compound	space group	theory	result
ordered Mg0.5Zn0.5Te	Pna21, no. 33	r²SCAN+rVV10	magnesium electric field gradient (V_zz) 0.079 ×10²¹ V/m²; magnesium electric field gradient (EFG) asymmetry parameter 0.98; absolute value of eQV_zz/h at the magnesium nucleus 0.380 MHz; highest Mg NQR frequency 0.101 MHz; zinc electric field gradient (V_zz) 0.10 ×10²¹ V/m²; zinc electric field gradient (EFG) asymmetry parameter 0.58
RbAgPb2Br6	R3, no. 146	r²SCAN+rVV10	rubidium electric field gradient (V_zz) 2.70 ×10²¹ V/m²; rubidium electric field gradient (EFG) asymmetry parameter 0.00; absolute value of eQV_zz/h at the rubidium nucleus 8.71 MHz; highest Rb NQR frequency 4.36 MHz; silver electric field gradient (V_zz) 0.21 ×10²¹ V/m²; silver electric field gradient (EFG) asymmetry parameter 0.00
Cu3FeS4	P-43m, no. 215	r2SCAN meta-GGA	copper electric field gradient (V_zz) -1.40 ×10²¹ V/m²; copper electric field gradient (EFG) asymmetry parameter 0.00; absolute value of eQV_zz/h at the copper nucleus 7.46 MHz; highest Cu NQR frequency 3.73 MHz; iron electric field gradient (V_zz) 0.00 ×10²¹ V/m²; sulfur electric field gradient (V_zz) 1.82 ×10²¹ V/m²
Cs2AgVS4	Fddd, no. 70	r²SCAN+rVV10	cesium electric field gradient (V_zz) 2.12 ×10²¹ V/m²; cesium electric field gradient (EFG) asymmetry parameter 0.69; absolute value of eQV_zz/h at the cesium nucleus 0.176 MHz; highest Cs NQR frequency 0.036 MHz; silver electric field gradient (V_zz) -5.56 ×10²¹ V/m²; silver electric field gradient (EFG) asymmetry parameter 0.21